Task: estimate the HSE06 at r2SCAN's lattice result for the hydrogen-boron pair (H_i–B_Si) in alpha-quartz silica (P3221, trigonal) (charge 0, C1 symmetry, local vibrational mode: the 2nd highest of 7) (remark: its lab check passed, but had no case like this).
Answer: harmonic frequency 1374 cm⁻¹

Task: estimate the rev-vdW-DF2 result for the band of the bend of GeH bonded to B, Ge and two Si (2 modes per cell) at the reacting site after the step BH3(g) → BH2* + H* (at the two atoms of one dimer (bare Ge and bare Ge)) on silicon (001) (clean, 2x1 reconstruction) (supercell cross-section 2.4 nm²) (remark: the product may have lower forms).
Answer: intensity-weighted band centre (harmonic) 526 cm⁻¹